Calculated properties

Calculations on H interstitial in an amorphous In-Ga mixed oxide (In:Ga = 3:1 by moles of metal) (N = 180 atoms, sample 1, E_F − E_CBM = 0, with respect to ½H₂) with HSE06 (remark: a learned potential made the glass; not checked against measurements; includes a lasting rearrangement of the glass) yield a formation energy at the most stable site (charge -1, as a hydroxyl beside two trapped electrons) of -0.21 eV.
Calculations on an isolated neutral C–P atom pair (lowest-energy state found, with respect to the isolated atoms) with scalar-relativistic LDA (remark: not checked against measurements) yield an interaction energy (0.07 Å apart) of 11617.6 eV, an interaction energy (0.1 Å apart) of 6888.4 eV, an interaction energy (0.125 Å apart) of 4841.0 eV, an interaction energy (0.15 Å apart) of 3581.8 eV, an interaction energy (0.2 Å apart) of 2175.3 eV and an interaction energy (0.25 Å apart) of 1425.1 eV.
Calculations on oxygen vacancy (V_O) in amorphous indium gallium zinc oxide with In:Ga:Zn = 1:1:4 (156-atom cell, configuration 5) with HSE06 (relaxed in HSE06) + transition-state theory with r²SCAN prefactors (remark: a learned potential made the glass; not checked against measurements; corrected for the glass's own relaxation) yield a log10 of the defect's diffusivity in cm²/s (at 100 °C, Fermi level at the conduction band minimum, with trapping at charge 0) of -19.9, a log10 of the defect's diffusivity in cm²/s (at 200 °C, Fermi level at the conduction band minimum, with trapping at charge 0) of -15.9, a log10 of the defect's diffusivity in cm²/s (at 300 °C, Fermi level at the conduction band minimum, with trapping at charge 0) of -13.3 and a log10 of the defect's diffusivity in cm²/s (at 400 °C, Fermi level at the conduction band minimum, with trapping at charge 0) of -11.5.
With LAK + Boltzmann transport with a constant mean free path, we obtain for cubic Ag₂AlLi (Fm3̄m, No. 225) (after r2SCAN structural relaxation) (remark: not checked against measurements) a transverse orbital magnetoresistance Δρ/ρ (averaged over three axes, with field times mean free path at 100 T nm) of 0.56 %, a transverse orbital magnetoresistance Δρ/ρ (averaged over three axes, with field times mean free path at 1000 T nm) of 18 %, a longitudinal orbital magnetoresistance Δρ/ρ (averaged over three axes, with field times mean free path at 100 T nm) of 0.20 % and a longitudinal orbital magnetoresistance Δρ/ρ (averaged over three axes, with field times mean free path at 1000 T nm) of 7.9 %.
Calculations on an O atom (in ClMoO2; bonded to Mo, and to Ti of the surface) of the adsorbed product of the step O-H* + MoO2Cl2 → O-MoO2Cl* + HCl on anatase TiO₂(001) hydroxylated to 4.7 terminal OH groups/nm² (0.78 nm⁻² coverage) with HSE06 ΔSCF on r²SCAN+rVV10 geometries (remark: its lab check passed, but had no case like this; the real surface's full reconstruction is left out; the product may have lower forms) yield a core-level O 1s binding energy (from the vacuum level of the adsorbate-free surface, calibrated to one measured line) of 536.27 eV and a core-level O 1s binding-energy shift (relative to the substrate's own line) of 0.52 eV.
With r²SCAN-D4//PBE0-D3(BJ), we obtain for the gas-phase reaction ZnH → Zn + H a bond dissociation enthalpy at 298 K of 110.6 kJ/mol.
Calculations on one H2O molecule in low-k organosilicate glass (SiCOH) with a 1:3 CH3:Si ratio (Si₃₀C₁₀O₅₅H₃₀ supercell) with transition-state theory on r²SCAN on r²SCAN+rVV10 geometries (remark: not checked against measurements; the glass is a bond-switching model; may hold only below about 10^4 Pa; uncertain by an order of magnitude or more; a real film may be far more permeable; in some cells one of the path's saddles is unconfirmed, so the barrier may be too low, or a lower path may be missing) yield a log10 of the permeability in mol/(m s Pa) (dilute gas, 25 °C, median over 5 cells) of -18.6.
With HSE06, we obtain for a hydrogen interstitial (Hᵢ) in monoclinic zirconium dioxide (charge 0, spin 1/2, about C1 symmetry, nucleus: Zr with 7 O at 2.13 to 2.26 Å and 1 H at 2.36 Å, with the most spin) (remark: hardly checked against measurements for such a metal; this charge is never the stable one; much of the isotropic part may be the PAW potential's error; the isotropic part is numerically unsure by about 3 MHz; the orbital term is left out, and may be large; the isotropic part lacks core polarization) a principal ⁹¹Zr hyperfine value (smallest in size) of 39.1 MHz, a principal ⁹¹Zr hyperfine value (middle in size) of 65.4 MHz and a principal ⁹¹Zr hyperfine value (largest in size) of 79.8 MHz.